Simulation summary

Compound; Symmetry; Case; Method; Remark; Principal ¹⁷O hyperfine value (smallest in size) [MHz]; Principal ¹⁷O hyperfine value (middle in size) [MHz]; Principal ¹⁷O hyperfine value (largest in size) [MHz]; Core-polarization part of the isotropic ¹⁷O hyperfine coupling [MHz]
HfSiO4; I41/amd; F on O's site next to F on O's site, charge +1, spin 1/2, about C2 symmetry, nucleus: O with 1 Si at 1.63 Å and 2 Hf at 2.19 to 2.24 Å, 1.63 Å from the atom with the most spin, mean of 2 alike; hybrid DFT (HSE06); this charge is never the stable one; -31.5; -31.6; -51.6; 4.46
monoclinic hafnia; P21/c, no. 14; niobium–vacancy complex (Nb(Hf)–Vac(O)), charge -1, spin 1, on the O site with 4 Hf at a mean 2.20 Å, about C1 symmetry, nucleus: O with 3 Hf at 2.04 to 2.13 Å, 3.52 Å from the atom with the most spin; hybrid DFT (HSE06); -; -1.86; -1.97; -6.21; 1.05
bixbyite indium(III) oxide; -; zirconium–vacancy complex (Zr(In)–Vac(In)), charge -1, spin 1/2, on the In site with 6 O at a mean 2.18 Å and the In site with 6 O at a mean 2.19 Å, about C1 symmetry, nucleus: O with 4 In at 2.14 to 2.27 Å, 2.67 Å from the atom with the most spin; hybrid DFT (HSE06); this charge is never the stable one; 3.44; 3.81; -18.6; 5.95
beta-Ga2O3; C2/m; Ca on Ga's site next to Fe on Ga's site, charge -1, spin 5/2, on the Ga site with 6 O at a mean 2.00 Å and the Ga site with 6 O at a mean 2.00 Å, about C1 symmetry, nucleus: O with 2 Ga at 1.83 to 1.85 Å and 1 Fe at 1.99 Å, 1.99 Å from the atom with the most spin; hybrid DFT (HSE06); -; -12.7; -14.7; -19.5; 2.23
α-Al2O3; R-3c; interstitial Ru, charge 0, spin 1, about S6 symmetry, nucleus: O with 4 Al at 1.86 to 2.13 Å and 1 Ru at 2.22 Å, 2.22 Å from the atom with the most spin, mean of 6 alike; hybrid DFT (HSE06); the ground state is unsure; -30.1; -30.2; -47.4; 3.63
wurtzite ZnO; P63mc; Tc on Zn's site, charge +2, spin 1/2, about Cs symmetry, nucleus: O with 3 Zn at 2.02 Å and 1 Tc at 2.09 Å, 2.09 Å from the atom with the most spin; hybrid DFT (HSE06); "the ground state is unsure; rough, as it's sensitive to the k-mesh"; 4.78; 5.81; -11.8; 2.96
A-type lanthana; -; cobalt-on-lanthanum substitution, charge +1, spin 5/2, about C3v symmetry, nucleus: O with 1 Co at 1.79 Å and 3 La at 2.62 to 2.70 Å, 1.79 Å from the atom with the most spin, mean of 3 alike; hybrid DFT (HSE06); -; -9.36; -16.0; -16.5; 12.8
rutile titania; -; cobalt-on-titanium substitution, charge +1, spin 1, about C1 symmetry, nucleus: O with 1 Co at 1.81 Å and 2 Ti at 2.21 to 2.23 Å, with the most spin, mean of 2 alike; hybrid DFT (HSE06); this charge is never the stable one; 28.9; 33.5; -147; 52.6
HZO; Pc, no. 7; silicon–oxygen complex (Si(Hf)–O(i)), polar orthorhombic phase, Hf and Zr in alternate (001) planes, charge +1, spin 1/2, about C1 symmetry, nucleus: O with 1 O at 1.31 Å, 1 Hf at 2.28 Å and 1 Zr at 2.31 Å, 1.31 Å from the atom with the most spin; hybrid DFT (HSE06); this charge is never the stable one; 29.0; 33.1; -142; 45.6
rutile germania; P42/mnm, no. 136; gold-on-germanium substitution, charge 0, spin 1/2, about C2h symmetry, nucleus: O with 2 Ge at 1.87 to 1.92 Å and 1 Au at 1.96 Å, 1.96 Å from the atom with the most spin, mean of 2 alike; hybrid DFT (HSE06); -; -6.52; -6.80; -14.9; 1.60
α-quartz silicon dioxide; P3221, no. 154; sulfur–vacancy complex (S(O)–Vac(O)), charge +1, spin 1/2, about C1 symmetry, nucleus: O with 2 Si at 1.61 to 1.62 Å, 3.19 Å from the atom with the most spin; hybrid DFT (HSE06); this charge is never the stable one; -11.3; -11.4; -16.7; 1.00
cubic yttria; Ia-3, no. 206; aluminum–calcium complex (Al(Y)–Ca(Y)), charge 0, spin 1/2, on the Y site with 6 O at a mean 2.28 Å and the Y site with 6 O at a mean 2.28 Å, about C1 symmetry, nucleus: O with 2 Y at 2.22 to 2.28 Å and 1 Ca at 2.37 Å, with the most spin; hybrid DFT (HSE06); a lower, rearranged state exists; 79.6; 81.1; -285; 104
monoclinic zirconium dioxide; P21/c, no. 14; scandium–tantalum complex (Sc(Zr)–Ta(Zr)), charge -1, spin 1/2, about C1 symmetry, nucleus: O with 1 Zr at 2.02 Å, 1 Ta at 2.03 Å and 1 Sc at 2.17 Å, 2.03 Å from the atom with the most spin; hybrid DFT (HSE06); -; -0.48; 7.47; 8.20; 0.11
antiferrodistortive STO; -; rhenium-on-titanium substitution, charge +2, spin 1/2, about C1 symmetry, nucleus: O with 1 Re at 1.96 Å, 1 Ti at 1.99 Å and 2 Sr at 2.73 to 2.80 Å, 1.96 Å from the atom with the most spin; hybrid DFT (HSE06); some of the distortion may be the host's own; 7.35; 7.75; -20.5; 6.42